At the optB88-vdW//rev-vdW-DF2 level, the surface reaction SiF3N(CH3)2(ad) → N(CH3)2(ad) + SiF3(ad) on Si-terminated TiSi2(021) (C49 phase, axis order a < c < b) (remark: the same calculation in rev-vdW-DF2 missed its lab check; DFT didn't follow the whole path) shows an energy barrier for the surface reaction from the adsorbed initial state of 0.75 eV and a transition-state energy referenced to the vapor-phase reactant of 0.12 eV.
According to RPBE//rev-vdW-DF2, the reaction H2* → 2 H* on Mo(110) precovered with 10.7 H per nm² (1.12 nm² cell) (remark: it may split as it lands) has an energy barrier for the surface reaction from the adsorbed initial state of 0.00 eV.
At the r²SCAN+rVV10//rev-vdW-DF2 level, the dissociation of adsorbed COOH into adsorbed CO2 and H on Ni(111) (remark: the same calculation in rev-vdW-DF2 missed its lab check) shows an energy barrier for the surface reaction from the adsorbed initial state of 1.05 eV.
At the optB88-vdW//rev-vdW-DF2 level, the reaction Ru(OH)* → RuO* + H* on Ru(10-11) (remark: the same calculation in rev-vdW-DF2 missed its lab check; a much lower path may exist) shows an energy barrier for the surface reaction from the adsorbed initial state of 1.34 eV.
At the optB88-vdW//rev-vdW-DF2 level, SiCl2OC(CH3)(CHC(CH3)(O))_ad → SiClOC(CH3)(CHC(CH3)(O))_ad + Cl_ad on RuSi(110) (CsCl prototype, Ru/Si termination) (remark: the same calculation in rev-vdW-DF2 missed its lab check; the saddle has no imaginary mode on a rigid slab) shows an energy barrier for the surface reaction from the adsorbed initial state of 0.66 eV.
At the r²SCAN+rVV10//rev-vdW-DF2 level, CHOH(ads) → COH(ads) + H(ads) on Si-terminated Mo3Si(110) (remark: the same calculation in rev-vdW-DF2 missed its lab check) shows an energy barrier for the surface reaction from the adsorbed initial state of 0.90 eV.
At the RPBE//rev-vdW-DF2 level, Al(C2H5)2* → Al(C2H5)* + C2H5* on Al/Co-terminated CoAl(110) shows an energy barrier for the surface reaction from the adsorbed initial state of 0.03 eV.
According to rev-vdW-DF2, the dissociation of adsorbed HCN into adsorbed CN and H on Rh(111) (remark: this method missed its lab check) has an energy barrier for the surface reaction from the adsorbed initial state of 0.84 eV and a transition-state energy referenced to the vapor-phase reactant of -0.70 eV.
At the rev-vdW-DF2 level, the elementary step TiF* → Ti* + F* on the Al-terminated (110) surface of γ-phase TiAl (remark: this method missed its lab check) shows an energy barrier for the surface reaction from the adsorbed initial state of 1.03 eV.
According to optB88-vdW//rev-vdW-DF2, the elementary step Mo(NH3)Br3* → Mo(HBr)(NH2)Br2* on β-Mo2N(001) with Mo/N termination (remark: the same calculation in rev-vdW-DF2 missed its lab check; the barrier may be far too high, as the path may not begin at the reactant's lowest pose; only an estimate, as no saddle converged) has an energy barrier for the surface reaction from the adsorbed initial state of 1.61 eV.
At the RPBE//rev-vdW-DF2 level, Ta(CH3)3Cl(ads) → Ta(CH3)3(ads) + Cl(ads) on Si-terminated TaSi2(10-12) shows an energy barrier for the surface reaction from the adsorbed initial state of 0.70 eV.
According to rev-vdW-DF2, SiH2N(C(CH3)(NCH3))(CH3)* → SiHN(C(CH3)(NCH3))(CH3)* + H* on Si-terminated RhSi(011) (MnP-type, b < a < c) (remark: this method missed its lab check) has an energy barrier for the surface reaction from the adsorbed initial state of 0.27 eV.